Calculated properties

1. Y2Pt4NiGa3 in C222: HSE average DOS within approximately ±0.4 eV of the Fermi level 0.385 states/eV per atom
2. H2MnAsO5 in C2/c, neutral As on the Mn site, periodic cell with 36 atoms: HSE (remark: not the ground state) mean outward relaxation of the nearest neighbours around the defect 0.141 Å, greatest distance moved by any host atom 0.157 Å
3. Ir4CaSi2 in P42/mnm, neutral missing Ir atom, periodic cell with 28 atoms: r²SCAN+SOC average DOS within approximately ±0.4 eV of the Fermi level 0.573 states/eV per atom
4. Cs2PdTeSe in Pmc21: HSE formation energy -1.00 eV atom⁻¹
5. BaBi2O6 in P-31m, (10-11) surface, 7.4 Å film: SevenNet-0+D3(BJ) (machine-learned potential) surface energy σ 0.75 J/m2
6. (10-11) NiIr4 surface in R-3m, film 7.0 angstroms in thickness: vdW-DF (remark: doubtful: it includes the strain energy of another functional's geometry) surface energy σ 2.78 J/m2
7. Al4GaP2As3 in Cm, Zn dopant on an Al site (site 3 of 4), 1/12 substitution: PET-MAD-S 1.6+D3(BJ) (machine-learned potential) ΔE_sub 0.95 eV
8. (10-10) In3PtIr2Mg3 surface in P-62m, film 19.7 angstroms in thickness: HSE calculated E_g 0.00 eV
9. Sn2CdZnO6 in R3: GGA-PBEsol V/N 11.9 Å³ per atom
10. PdRuP in F-43m: MACE-MPA-0 (machine-learned potential) bulk modulus B 206 GPa
11. IrY2Si2, (100)-cut slab, roughly 13 angstroms thick, using the ordered phase's crystallographic axes, outermost yttrium atoms replaced by lutetium: r²SCAN average DOS within approximately ±0.2 eV of the Fermi level 0.556 states/eV per atom
12. HfMo2N3 in P6322, (10-10) surface, 13.0 Å film: HSE average DOS within approximately ±0.2 eV of the Fermi level 0.241 states/eV per atom
13. Co3Rh in P63/mmc, neutral Rh on the Co site, periodic cell with 24 atoms: BEEF-vdW average DOS within approximately ±0.4 eV of the Fermi level 1.136 states/eV per atom, near-E_F spin polarization -27.15 %, total magnetic moment per cell 34.45 μB, largest local spin magnetic moment μ_spin 1.773 μB
14. AlZnY4, (101)-cut slab, about 10 Å thick, with scandium in place of the outermost yttrium: MS-PBEl WF 3.08 eV
15. Y2Sc3In2N7 in R3m, O substituting for N (site 3 of 7), 1 in 21: optB88-vdW calculated maximum bandgap in the neighbourhood of the Fermi energy 0.760 eV, calculated energy of the lowest unoccupied state relative to the highest occupied state 0.000 eV
16. (110) Zn2Cs2STe2 surface in C2/m, film 4.1 angstroms in thickness: r²SCAN surface energy σ 0.18 J/m2
17. (100) InNbTa surface in I4mm, film 5.2 angstroms in thickness: N12 (remark: doubtful: it includes the strain energy of another functional's geometry) surface energy σ 2.26 J/m2
18. (100) AgCa2 surface in I4/mmm, film 5.5 angstroms in thickness: GGA-PBEsol WF 3.18 eV
19. ilmenite-type NbLiO3 in R-3, In dopant on a Nb site, 1/8 substitution: N12 total magnetic moment per cell 1.999 μB, largest local spin magnetic moment μ_spin 0.465 μB
20. TiFe3Bi3PbO12 in P1, neutral missing O atom (site 6 of 12), supercell size: 40 atoms, reference: pure elements: GGA-PBEsol (remark: not the ground state) defect formation energy 2.89 eV
21. SnCdKCs in Amm2: HISS calculated maximum bandgap in the neighbourhood of the Fermi energy 0.471 eV, calculated energy of the lowest unoccupied state relative to the highest occupied state 0.471 eV
22. VCsSe2 in C2/c: HSE largest local spin magnetic moment μ_spin 1.921 μB
23. Al2InNi3, (110)-cut slab, around 8 Å in thickness, indices relative to the ordered structure's axes: HSE average DOS within approximately ±0.2 eV of the Fermi level 0.325 states/eV per atom
24. AgTi3S6 in P-31c, neutral interstitial Ti, periodic cell with 40 atoms: LDA average DOS within approximately ±0.4 eV of the Fermi level 0.571 states/eV per atom
25. Li3As in P63/mmc, (0001) surface, 3.9 Å film: r²SCAN surface energy σ 0.50 J/m2
26. (10-11) hexagonal diamond Si surface, 13.2 Å film with H-terminated surfaces: HSE calculated E_g (direct) 1.606 eV, surface energy referenced to the bulk and molecular H2 0.275 J/m2; vs experiment: bulk Si (Fd-3m): smallest direct gap 3.38 eV (298 K, approximate, transition at zone centre, electromodulation reflectance)
27. MoNiO4 in Cmcm: r²SCAN+rVV10 electron effective mass 2.39 m₀
28. La2AlSi in P21/m, (100) surface, 11.7 Å film: r²SCAN+D4 average DOS within approximately ±0.2 eV of the Fermi level 1.121 states/eV per atom
29. Al4PtNi7 in Pm: PET-OMat-S (machine-learned potential) V/N 12.0 Å³ per atom
30. WV3Zr2 in R-3m: r²SCAN+SOC average DOS within approximately ±0.4 eV of the Fermi level 1.347 states/eV per atom
31. HgCN2 in P21/c, Ge dopant on a N site (3-fold site), 1/16 substitution: r²SCAN+rVV10 ΔE_sub 1.02 eV
32. Bi2Ca2O7 in Imma, Sb dopant on a Bi site (site 1 of 2), 1/8 substitution: r²SCAN lattice constant a 7.608 Å, unit-cell parameter b 10.58 Å, unit-cell edge length c 7.631 Å, mean distance between the dopant and its 6 nearest neighbours 1.996 Å, change in average atomic volume -1.222 %